First-principles data

| crystal | symmetry | system | functional | remark | E_surf [J/m²] |
|---|---|---|---|---|---|
| Tb-Ga compound Tb3Ga8 | Immm | (110)-oriented surface | r²SCAN | - | 0.92 |
| AgCd2InSe4 | Cm | (11-1) surface | r²SCAN+rVV10 | - | 0.41 |
| barium bismuth oxide Ba6Bi3O | Cmc2_1 | (221)-oriented surface | GGA-PBEsol | - | 0.35 |
| ordered CdTe0.75Se0.25 (122) surface | Pmm2 | - | r²SCAN | - | 0.28 |
| La2Ni2Te | P-6m2 | (10-13) surface, no spin | r²SCAN+rVV10 | - | 1.02 |
| sodium lithium tungsten oxide Na3LiWO5 | P-1 | (110)-oriented surface | r²SCAN | - | 0.52 |
| Mg2SiO4 (02-21) surface | P-3m1 | - | r²SCAN | may be polar | 1.63 |
| AgCu2SbTe4 (312) surface | I-42m | - | r²SCAN+rVV10 | - | 0.45 |
| beryllium aluminum sulfide BeAl2S4 | I-4 | (211)-oriented surface | r²SCAN | - | 0.79 |
| strontium platinum zinc silicide Sr2Pt4ZnSi3 | P-4m2 | (102)-oriented surface | r²SCAN | - | 1.03 |
| Na-Sr-Ir compound Na2Sr6Ir | Fm-3m | (211)-oriented surface | r²SCAN | - | 0.34 |
| B4C (010) surface | Cm | - | r²SCAN | - | 3.80 |
| ZrSnO4 | Cmmm | (010) surface | r²SCAN+rVV10 | - | 1.52 |
| Cs2Gd4Cu4S9 | C2/m | (101) surface | r²SCAN | - | 0.51 |
| GaSbS3 (010) surface | Cmc2_1 | - | r²SCAN+rVV10 | - | 0.14 |
| Tm3CrO6 | R-3 | (0001) surface | r²SCAN | may be polar | 1.68 |
| NiTiF6 | R-3 | (01-12) surface | r²SCAN | - | 0.43 |
| pyrite-type GeO2 (111) surface | - | - | r²SCAN | - | 0.81 |
| Pt3AuBi8 | R-3 | (10-11) surface | r²SCAN | - | 0.52 |
| Sr2Mg16In | Cm | (111) surface | r²SCAN | - | 0.73 |
| lanthanum rhenium oxide La3Re2O10 | C2/m | (11-2)-oriented surface | r²SCAN | - | 0.89 |
| barium copper oxide BaCu2O2 | I4_1/amd | (101)-oriented surface | r²SCAN | - | 0.84 |
| holmium chromium oxide Ho3CrO6 | R-3 | (21-31)-oriented surface | r²SCAN | - | 1.44 |
| Y-Hg compound YHg3 | P6_3/mmc | (11-20)-oriented surface | r²SCAN | perhaps lowered by a distortion | 0.73 |
| indium aluminum fluoride InAl2F9 | P-3c1 | (10-10)-oriented surface | r²SCAN | - | 0.96 |
| Ba3SbBO3 | P63/mmc | (10-13) surface | r²SCAN+rVV10 | may be polar | 0.83 |
| ZrNb2Pd9 | I4/mmm | (112) surface | r²SCAN | - | 2.11 |
| zirconium germanide Zr2Ge | I4/mcm | (112)-oriented surface | r²SCAN | - | 1.96 |
| GaPSe2S2 (10-1) surface | C2 | - | r²SCAN | - | 0.34 |
| Pd-Ag compound Pd4Ag3 | R-3m | (10-17)-oriented surface | r²SCAN | - | 1.26 |
| SnSi2O6 (110) surface | C2/c | - | r²SCAN | - | 1.08 |
| calcium platinum phosphide CaPtP | P6_3/mmc | (10-12)-oriented surface | r²SCAN+rVV10 | - | 1.13 |